Calculations on HfZr2S3Se3 [R3, rhombohedral] (-0.5% uniaxial strain along [11-20]) with r2SCAN+D3(BJ) yield a calculated E_g (direct) of 1.583 eV.
Calculations on dialuminum triselenide (Al2Se3) [Pna2_1, orthorhombic] with HSE06 yield a calculated E_g (direct) of 1.874 eV and a median photon energy of the optical transitions of 6.028 eV. As measured, Al2Se3 (defect wurtzite, P63mc) has a band gap of 3.1 eV (300 K).
Calculations on C6H8N2O4S [P21/m] with HSE12 yield a calculated E_g (direct) of 5.129 eV.
With HSE06, we obtain for Ag4TeO5 [I4/m, tetragonal] a calculated E_g (direct) of 1.020 eV.
With evGW0@r2SCAN, we obtain for ordered Sr0.5Ca0.5SnO3 [P4/mmm, tetragonal] a calculated E_g (direct) of 3.941 eV and a median photon energy of the optical transitions of 11.18 eV.
With vdW-DF-C09, we obtain for AuGaGeSe4 [I-4, tetragonal] a calculated E_g (direct) of 0.441 eV.
With DD-RSH-CAM, we obtain for wolframite indium orthotantalate (+1% biaxial strain in the (010) plane) a calculated E_g (direct) of 6.325 eV and a median photon energy of the optical transitions of 10.82 eV.
Calculations on C24H28N2O4 [C2/c, monoclinic] (at 2 GPa) with HSE06+D3(BJ) yield a calculated E_g (direct) of 2.162 eV and a hole effective mass (harmonic mean over directions) of 2.352 m_0.
Calculations on C2H12Al2N2 [P2_1/c, monoclinic] with r2SCAN+D3(BJ) yield a calculated E_g (direct) of 4.926 eV.
Calculations on CsYbS2 [P6_3/mmc, hexagonal] with SCAN+rVV10 (remark: 4f levels left out) yield a calculated E_g (direct) of 3.212 eV.
Calculations on Ne [P63/mmc] (at 8 GPa) with rVV10 yield a calculated E_g (direct) of 12.74 eV. Measurements on Ne (solid, Fm-3m) at ambient pressure find a band gap of 21.69 eV (0 K).
Calculations on TiSn3S8 [P3m1, trigonal] with r2SCAN+D3(BJ) yield a calculated E_g (direct) of 0.893 eV.